Simulation summary

Task: estimate the r2SCAN+U result for the NiSnTeO6 (0001) surface (space group P-31c) (top layer 3 O, then NiTe, from the bulk band edges).
Answer: ionization energy 9.28 eV

Q: What does r2SCAN give for the ordered AgGaTe0.5S1.5 (20-1) surface (space group C2) (top layer Ag, then S, from the bulk band edges)?
A: The ionization energy is 5.59 eV.

Q: What does r2SCAN give for the ordered BeSn0.5Ge0.5P2 (101) surface (space group I-4) (top layer P, then Be, from the bulk band edges)?
A: The ionization energy is 5.44 eV.

Q: What does r2SCAN give for the (010) surface of GdTaO4 (space group P2/c) (ending in 2 O over Gd, from the bulk band edges)?
A: The ionization energy is 7.74 eV.

Task: estimate the HSE06 result for the Te3SeO8 (100) surface (space group P-1) (top layer O, then O, a half layer of Te and SeO, from the bulk band edges).
Answer: ionization energy 6.82 eV

Task: estimate the HSE06 result for the Sr2CoTaO6 (100) surface (space group Fm-3m) (top layer CoTaO4, then Sr2O2, from the bulk band edges).
Answer: ionization energy 7.12 eV

Q: What does r2SCAN give for the (10-12) surface of SrZn2As2 (space group P-3m1) (ending in As over Zn, from the bulk band edges)?
A: The ionization energy is 4.28 eV.

Q: What does r2SCAN give for the (110) surface of Pb4ZrTi3O12 (space group I4mm) (ending in half a plane of O over Pb, from the bulk band edges)?
A: The ionization energy is 5.46 eV.

Task: estimate the HSE06 result for the KVO3 (100) surface (space group Pbcm) (top layer K, then O, from the bulk band edges).
Answer: ionization energy 6.13 eV

Task: estimate the r2SCAN+rVV10 result for the Tl2Hg3S4 (001) surface (space group C2/c) (top layer Tl, then S, from the bulk band edges).
Answer: ionization energy 5.25 eV

Q: What does HSE06 give for the (10-2) surface of LaNb3O9 (space group P21/m) (ending in 2 O over 2 O and LaO, from the bulk band edges)?
A: The ionization energy is 8.41 eV.

Q: What does HSE06 give for the Sr2Pt(OH)8 (100) surface (space group P21/c) (top layer H, then O, H and O, from the bulk band edges)?
A: The ionization energy is 6.21 eV.

Q: What does r2SCAN+rVV10 give for the C2H10F10N2Np2 (100) surface (space group C2/c) (top layer H, then F, from the bulk band edges)?
A: The ionization energy is 5.15 eV.

Q: What does HSE06 give for the Sr3CaMnO6 (10-11) surface (space group R-3c) (top layer Sr, then O, from the bulk band edges)?
A: The ionization energy is 5.34 eV.

Task: estimate the r2SCAN result for the K2SrP4O12 (100) surface (space group I-4) (top layer O, then a half layer of O, P, 3 O, P and O, from the bulk band edges).
Answer: ionization energy 9.52 eV

Q: What does HSE06 give for the MgNi4O5(O2)2 (010) surface (space group P2/c) (top layer 2 O, then 2 O and Mg, from the bulk band edges)?
A: The ionization energy is 7.09 eV.

Q: What does HSE06 give for the Ba2HoInSe5 (100) surface (space group Cmc21) (top layer a half layer of Ba2HoInSe5, then Ba2HoInSe5, from the bulk band edges) (remark: 4f levels left out)?
A: The ionization energy is 5.29 eV.

Q: What does HSE06 give for the (100) surface of Ni3GeS4 (space group C2) (ending in NiGe over S, from the bulk band edges)?
A: The ionization energy is 5.11 eV.

Task: estimate the r2SCAN+rVV10 result for the (010) surface of SrCa4Se5 (space group C2/m) (ending in SrCa4Se5 over SrCa4Se5, from the bulk band edges).
Answer: ionization energy 5.02 eV

Q: What does HSE06 give for the 6H-perovskite Ba3CaRu2O9 (0001) surface (top layer a half layer of Ca, then 3 O, from the bulk band edges)?
A: The ionization energy is 4.02 eV.

Q: What does r2SCAN+U give for the PrCrTeO6 (10-10) surface (space group P-31c) (top layer Cr (out of CrTe), then a half layer of O, a half layer of O, Te (out of CrTe) and Pr2O4, from the bulk band edges) (remark: 4f levels left out)?
A: The ionization energy is 5.85 eV.

Task: estimate the r2SCAN result for the CdGeAsP (110) surface (space group I212121) (top layer As, then CdGe, from the bulk band edges).
Answer: ionization energy 5.13 eV

Q: What does r2SCAN give for the Mg(OH)F (001) surface (space group Pnma) (top layer H, then a half layer of F, O and 2 Mg, from the bulk band edges)?
A: The ionization energy is 6.86 eV.

Task: estimate the HSE06 result for the Ag2CdSiTeS3 (110) surface (space group Cm) (top layer a half layer of Cd, then S, from the bulk band edges).
Answer: ionization energy 5.86 eV